Calculated properties

intermediate in the aqueous cleavage of the Si-Br bond of Si(SiH3)3-Br (a cluster model of silicon after a halogen's etch) by HF2⁻, 1 further explicit water, etchant at 1 mol/L, associative path; at this point: adduct by B3LYP-D4/C-PCM → Si-Br distance (bond to the leaving group) 2.815 Å, Si-F distance (new bond) 1.783 Å, angle between the new bond and the bond to the leaving group 180 degrees
vapor-phase conversion of SiBr4 and In(CH3)3 into SiBr3CH3 and In(CH3)2Br by exchange of ligands by ωB97X-D3(BJ) → Si-Br distance (reacting bond in the first reactant) 2.18 Å, Si-Br Mayer bond order (reacting bond in the first reactant) 1.26, Hirshfeld charge on the Si in the first reactant 0.25 e, In-C distance (reacting bond in the second reactant) 2.15 Å, In-C Mayer bond order (reacting bond in the second reactant) 1.03, Hirshfeld charge on the In in the second reactant 0.60 e
vapor-phase conversion of SiHCl3 and BBr3 into SiBrCl3 and BHBr2 by exchange of ligands by ωB97X-D3(BJ) → Si-Br distance (new bond in the first product) 2.18 Å, Si-Br Mayer bond order (new bond in the first product) 1.25, Hirshfeld charge on the Si in the first product 0.32 e, B-H distance (new bond in the second product) 1.19 Å, B-H Mayer bond order (new bond in the second product) 0.99, Hirshfeld charge on the B in the second product 0.12 e